When cesium rubidium aluminum antimonide (CsRb2AlSb2) in Ibam is calculated with r²SCAN+rVV10, the field gradient Vzz (Sb) is -17.4 ×10²¹ V/m², the field gradient's asymmetry (Sb) is 0.39, the quadrupole coupling size (Sb) is 229 MHz and the highest NQR line (Sb) is 66.7 MHz.
When rubidium lithium aluminum chloride (Rb2LiAlCl6) in Fm-3m is calculated with r²SCAN+rVV10, the electron density of states mass is 0.56 m_e, the effective density of conduction states at 300 K is 1.1e+19 per cm³, the distance to the next conduction band is 1.77 eV, the hole mass is 1.8 m_e, the hole density of states mass is 6.9 m_e and the effective density of valence states at 300 K is 4.5e+20 per cm³.
We ran r²SCAN on vanadium chromium aluminum carbide (VCrAlC) in P-3m1 (remark: metallic, and in good metals electrons carry most of the heat) and found that its bulk over shear modulus is 1.24, its longitudinal sound speed is 8.13 km/s, its transverse sound speed is 5.06 km/s, its mean sound speed is 5.58 km/s, its Debye temperature is 734 K and its minimum lattice thermal conductivity is 2.0 W/(m K).
We ran r²SCAN+rVV10 on BaClSe in Immm and found that its mean Bader charge (Ba) is 1.53 e, its mean Bader charge (Se) is -0.72 e and its mean Bader charge (Cl) is -0.81 e.
When the Pd-Pt-Ag compound Pd5Pt2Ag2 in P-1 is calculated with r²SCAN, the mean Bader charge (Pd) is 0.00 e, the mean Bader charge (Pt) is -0.19 e and the mean Bader charge (Ag) is 0.18 e.
We ran r²SCAN on yttrium silver tin silicide (Y3Ag4Sn2Si2) in Immm and found that its nearest neighbours (Si–Si) is 2.42 Å, its nearest neighbours (Ag–Si) is 2.49 Å, its nearest neighbours (Ag–Sn) is 2.79 Å and its nearest neighbours (Y–Si) is 3.11 Å.
We ran r²SCAN+rVV10 on lanthanum palladium arsenide (La2PdAs2) in P63/mmc and found that its nearest neighbours (Pd–As) is 2.53 Å and its nearest neighbours (La–As) is 3.10 Å.
We ran r²SCAN+rVV10 on the Ba-Au-Al compound Ba2AuAl in R3m and found that its interband ε2 (3 eV) is 3.0 and its interband ε2 (5 eV) is 4.6.
We ran r²SCAN on the Sr-Cu-Ga compound SrCu6Ga6 in Immm and found that its plasma frequency is 5.14 eV, its rms Fermi velocity is 7.31 ×10⁵ m/s, its resistivity times mean free path is 14.6 ×10⁻¹⁶ Ω m², its lowest plasma frequency is 4.54 eV, its highest plasma frequency is 5.95 eV and its resistivity times mean free path along best axis is 11.6 ×10⁻¹⁶ Ω m².
When barium bismuth tantalum oxide (Ba2BiTaO6) in C2/m is calculated with r²SCAN, the bulk modulus is 137 GPa.
When La2Al3Ge4 in Cmce is calculated with r²SCAN, the reflectance (450 nm) is 62 %, the reflectance (550 nm) is 60 %, the reflectance (633 nm) is 61 % and the reflectance (650 nm) is 61 %.
When the Fe-Ni-Ag compound FeNi6Ag in P4/mmm is calculated with r²SCAN, the states at the Fermi level per eV per atom of its element (Fe 3d) is 0.27, the states at the Fermi level per eV per atom of its element (Ni 3d) is 0.79 and the states at the Fermi level per eV per atom of its element (Ag 4d) is 0.18.